First-principles data

| crystal | symmetry | theory | result |
|---|---|---|---|
| RbPCl6 | C2/c | r2SCAN+rVV10 | electron density of states mass 2.9 m_e; effective density of conduction states at 300 K 1.2e+20 per cm³; distance to the next conduction band 0.00 eV; hole mass 4.1 m_e; hole density of states mass 4.3 m_e; effective density of valence states at 300 K 2.3e+20 per cm³ |
| Mg3CdBr8 | R-3m | r2SCAN+rVV10 | electron density of states mass 0.39 m_e; effective density of conduction states at 300 K 6.1e+18 per cm³; distance to the next conduction band 1.31 eV; hole mass 2.6 m_e; hole density of states mass 8.2 m_e; effective density of valence states at 300 K 5.9e+20 per cm³ |
| YMnW2O8 | P-1 | r2SCAN+U | electron density of states mass 6.3 m_e; effective density of conduction states at 300 K 4e+20 per cm³; distance to the next conduction band of its spin 0.03 eV; hole mass 9.3 m_e; hole density of states mass 6.1 m_e; effective density of valence states at 300 K 3.8e+20 per cm³ |
| KRhZnH6 | #149 | r2SCAN | electron density of states mass 1.3 m_e; effective density of conduction states at 300 K 3.9e+19 per cm³; distance to the next conduction band 1.94 eV; hole mass 0.98 m_e; hole density of states mass 1.7 m_e; effective density of valence states at 300 K 5.7e+19 per cm³ |
| TlMnAs3S6 | #159 | r2SCAN | electron density of states mass 2.9 m_e; effective density of conduction states at 300 K 1.2e+20 per cm³; distance to the next conduction band of its spin 0.00 eV; hole mass 4.8 m_e; hole density of states mass 7.5 m_e; effective density of valence states at 300 K 5.2e+20 per cm³ |
| CsRb3Cd2Ge2 | #6 | r2SCAN | electron density of states mass 0.50 m_e; effective density of conduction states at 300 K 8.9e+18 per cm³; distance to the next conduction band 0.32 eV; hole mass 1.8 m_e; hole density of states mass 2.8 m_e; effective density of valence states at 300 K 1.2e+20 per cm³ |
| GaNbVO6 | P42nm | r2SCAN+U | electron density of states mass 6.2 m_e; effective density of conduction states at 300 K 3.9e+20 per cm³; distance to the next conduction band of its spin 0.00 eV; hole mass 15 m_e; hole density of states mass 19 m_e; effective density of valence states at 300 K 2.1e+21 per cm³ |
| Lu2CuO4 | #139 | r2SCAN | electron density of states mass 2.6 m_e; effective density of conduction states at 300 K 1.1e+20 per cm³; distance to the next conduction band of its spin 4.46 eV; hole mass 0.47 m_e; hole density of states mass 2.8 m_e; effective density of valence states at 300 K 1.1e+20 per cm³ |
| LiLa2AgO2Se2 | P-4m2 | r2SCAN | electron density of states mass 0.35 m_e; effective density of conduction states at 300 K 5.2e+18 per cm³; distance to the next conduction band 0.41 eV; hole mass 0.77 m_e; hole density of states mass 1.8 m_e; effective density of valence states at 300 K 6e+19 per cm³ |
| Mg2VO3(PO4) | #8 | r2SCAN | electron density of states mass 12 m_e; effective density of conduction states at 300 K 1e+21 per cm³; distance to the next conduction band 0.08 eV; hole mass 5.8 m_e; hole density of states mass 7.5 m_e; effective density of valence states at 300 K 5.1e+20 per cm³ |
| Ba4Ti3O10 | I4/mmm | r2SCAN | electron density of states mass 1.7 m_e; effective density of conduction states at 300 K 5.7e+19 per cm³; distance to the next conduction band 0.01 eV; hole mass 2.6 m_e; hole density of states mass 3.6 m_e; effective density of valence states at 300 K 1.7e+20 per cm³ |
| C7H8N2O2 | #9 | r2SCAN+rVV10 | electron density of states mass 11 m_e; effective density of conduction states at 300 K 8.5e+20 per cm³; distance to the next conduction band 0.00 eV; hole mass 2.9 m_e; hole density of states mass 9.4 m_e; effective density of valence states at 300 K 7.2e+20 per cm³ |